Computed values

| compound | system | theory | remark | initial-state Si 2p binding-energy shift caused by the defect (one atom 0.0 Å from the defect's centre) [eV] | initial-state Si 2p binding-energy shift caused by the defect (mean over 2 atoms 2.3 Å from the defect's centre, the lower in value of 2 sorts there) [eV] | initial-state Si 2p binding-energy shift caused by the defect (one atom 2.3 Å from the defect's centre, the higher in value of 2 sorts there) [eV] | initial-state O 1s binding-energy shift caused by the defect (one atom 3.2 Å from the defect's centre) [eV] | initial-state Si 2p binding-energy shift caused by the defect (one atom 3.2 Å from the defect's centre) [eV] | initial-state Si 2p binding-energy shift caused by the defect (one atom 3.3 Å from the defect's centre) [eV] |
|---|---|---|---|---|---|---|---|---|---|
| Si(001) with an overlayer of SiO₂ (model 2) | Si dangling bond (backed by three Si, a centre of the Pb family) (charge -1; 1.2 Å into the Si from the interface; nearest its centre are Si at 0.0 Å, Si at 2.3 Å and Si at 2.3 Å) in a stack | PBEsol on HSE06 geometries | atoms' shifts narrowly missed their lab check; one small model of the interface | -0.93 | -0.54 | -0.46 | -0.61 | -0.43 | -0.40 |